DFT results

According to HISS+SOC, Sn3Ge2Si7 [P3m1] (-2% isotropic strain within the (11-20) plane) has a theoretical smallest direct gap of 0.816 eV.
According to r2SCAN+rVV10, TaTiPtSe6 (tantalum titanium platinum selenide) [Cm] (1 GPa) has a density of states within about 0.2 eV of the Fermi level of 0.511 states/eV per atom.
At the r²SCAN level, Ba2Ga7Sn [P-4m2] shows a volume of 24 Å³ per atom.
At the LAK level, K2ZnH4 (potassium zinc hydride) [I4/mmm] (remark: doubtful) shows a hole mass (harmonic mean over directions) of 0.488 m_e.
According to WC, Au2CuSn4 [C2/m] has a density of states within about 0.2 eV of the Fermi level of 0.337 states/eV per atom.
At the LDA level, the Nb-V-Rh compound NbV4Rh [F-43m] (-3% axial strain in the [001] direction) shows a density of states within about 0.2 eV of the Fermi level of 1.239 states/eV per atom, an energy relative to the unstrained cell of 7.092 meV/atom and a uniaxial stress, positive in tension of -5.470 GPa.
At the PBEsol level, MgCd6ZnS8 (magnesium cadmium zinc sulfide) [P-42m] (1 GPa) shows a theoretical band gap of 1.4 eV.
According to LDA (VWN), Sn2As2Te5 [P-3m1] (remark: doubtful: the gap is so narrow that the bands may be inverted) has an electron effective mass of 0.05 electron masses.